Sc<sub>2</sub>SiAs in Cmcm, No. 63 was studied in r²SCAN, where its incompressibility equals 95 GPa.